Simulation summary

otherwise clean Si0.5Ge0.5(001)-2×1, strained to the lattice of Si (−2.0%), reaction H* + H* → H2(g) (recombinative desorption) at the two atoms of one dimer (Ge-H and Ge-H), 2.36 nm² cell
functional: transition-state theory on r²SCAN+rVV10
remark: this method missed its lab check on barriers; a higher saddle may lie on the way; one random arrangement of the alloy; other bonds change too; the surface rearranged as it relaxed
log10 of the rate constant of crossing the barrier in s⁻¹ (400 °C): -0.7
log10 of the rate constant of crossing the barrier in s⁻¹ (600 °C): 2.6
log10 of the rate constant of crossing the barrier in s⁻¹ (800 °C): 4.7
log10 of the rate constant of crossing the barrier in s⁻¹ (1000 °C): 6.1

otherwise H-covered Si(110), reaction Si3H8(g) → Si2H5* + SiH3* (dissociative adsorption) at two bonded surface atoms (bare Si and bare Si), 1.25 nm² cell
functional: transition-state theory on HSE06-D3(BJ)//r²SCAN+rVV10 with a ωB97M-V cluster correction
remark: r2SCAN+rVV10 missed its lab check on barriers; a lower path may exist
log10 of the rate constant of crossing the barrier in s⁻¹ (from the adsorbed state, 800 °C): 9.7
log10 of the rate constant of crossing the barrier in s⁻¹ (from the adsorbed state, 1000 °C): 10.2

non-crystalline SiO2 with 4.1 surface OH per nm², reaction OH* + MeSO3H → O3SMe* + H2O (surface group's replacement), 1.45 nm² cell
functional: transition-state theory on rev-vdW-DF2//r²SCAN+rVV10
remark: not checked against measurements; one patch of a glass that a learned potential made
log10 of the rate constant of crossing the barrier in s⁻¹ (from the adsorbed state, 400 °C): 4.7